{"compound": "V4GaGe", "space_group": "P4/mmm", "method": "PET-OMat-S (machine-learned potential)", "remark": "without LO-TO splitting", "highest phonon wavenumber at q = 0 (without LO–TO splitting) [cm^-1]": 321}